Computed values

diamond cubic Si, palladium–hydrogen complex (Pd$_{\mathrm{Si}}$–H$_{\mathrm{i}}$), net spin 0 μB at charge +1 and 1 μB at charge 0 by HSE06 (remark: the carrier changes its orbital on the way; such barriers missed their lab check, and real ones can be far lower) -> Marcus barrier for electron capture in charge state +1 0.69 eV
α-quartz SiO$_2$ in P3$_2$21, #154, substitutional yttrium on the silicon site (YSi), in its lowest form at each charge by HSE06 (remark: not checked against measurements) -> formation energy relative to the unstrained crystal at -1.5% hydrostatic volume strain, charge -1, Fermi energy at the valence band edge 99 meV, formation energy relative to the unstrained crystal at +1.5% hydrostatic volume strain, charge -1, Fermi energy at the valence band edge -97 meV, change in defect formation energy at -2% biaxial strain in the (001) plane for charge state -1, with the Fermi level at the VBM 260 meV, change in defect formation energy at +2% biaxial strain in the (001) plane for charge state -1, with the Fermi level at the VBM -266 meV, strain-induced shift in formation energy for the lowest-energy defect orientation, uniaxial stress along [100], -1% strain, q = -1, E$_F$ = E$_{VBM}$ -15 meV, strain-induced shift in formation energy for the lowest-energy defect orientation, uniaxial stress along [100], +1% strain, q = -1, E$_F$ = E$_{VBM}$ -116 meV
aqueous [Ce(NH3)(OH)(H2O)6]²⁺, square antiprismatic, doublet by B3LYP-D4/C-PCM with 12 explicit outer waters -> mean Ce–N(ammine) distance 2.645 Å, average Ce–OH bond length 2.399 Å, mean bond length ⟨Ce–O$_w$⟩ 2.626 Å, number of hydrogen bonds donated to outer-sphere water molecules 13, count of accepted hydrogen bonds from outer-sphere water 7
amorphous In-Ga-Zn oxide (In:Ga:Zn = 1:3:2), Ga atom (neighbours O at 1.86, 1.87, 1.92 and 1.96 Å; nearest metal Ga at 2.87 Å; 2.26 Å from the defect) at an O vacancy (charge +2; the missing O was bonded to 1 In and 2 Ga; nearest metals Ga at 2.3 Å, In at 2.3 Å, Ga at 2.8 Å, Ga at 3.2 Å and Ga at 3.2 Å) by r2SCAN (remark: not checked against measurements; a learned potential made the glass; without the cell's charged background, about 0.2 eV higher per unit of positive charge; with the core hole its sign may differ) -> initial-state Ga 1s core-level binding energy shift relative to the Ga average in the defect-free film 0.96 eV, change in the atom's initial-state Ga 1s binding energy on introducing the defect 0.95 eV
polar orthorhombic HfO$_2$ in Pca2$_1$, #29, manganese interstitial migration, path: the lowest for long-range travel along one line, charge +3 by r2SCAN (remark: depends on the cell's size; the supercell may bias an open shell's anisotropy; not checked against measurements) -> energy barrier to migration with the cell volume changed hydrostatically by -1.5% 2.571 eV, energy barrier to migration with the cell volume changed hydrostatically by +1.5% 2.307 eV, activation energy for migration under -2% biaxial strain in the (001) plane 2.578 eV, activation energy for migration under +2% biaxial strain in the (001) plane 2.257 eV, migration energy at -1% strain under uniaxial stress along [100] 2.516 eV, migration energy at +1% strain under uniaxial stress along [100] 2.347 eV
amorphous mixed oxide of indium, gallium and zinc in the atomic proportions 2:1:2, In atom (bonded to 5 O; 2.82 Å from the defect) at an O vacancy (charge +2; the missing O was bonded to 2 In and 1 Zn; nearest metals In at 2.3 Å, In at 2.4 Å, Zn at 2.8 Å, In at 2.8 Å and In at 3.1 Å) by LAK on r2SCAN geometries (remark: such values missed their lab check, which had only other elements; a learned potential made the glass) -> QCC C_Q for In-115 126 MHz
ferroelectric Pca2_1 Hf$_{0.5}$Zr$_{0.5}$O$_2$(001) film sandwiched between W(110) electrodes under short-circuit conditions, 8 cation planes thick, ordered alloy, at -1% biaxial strain, bcc W strained to fit the film, abrupt single-domain model, polarization counted from cubic fluorite by PBEsol on r2SCAN+rVV10 geometries (remark: not checked against measurements) -> out-of-plane electric field E$_{film}$ (negative if opposed to the polarization P) 1.1 MV/cm
gaseous GaCl(OH)2, name: chlorodihydroxogallium by binary-encounter-Bethe (BEB) theory on Hartree-Fock orbitals with an ωB97M-V threshold (remark: not checked against measurements) -> maximum total electron-impact ionization cross section 8.74 Å², electron energy at the peak of the ionisation cross section 88 eV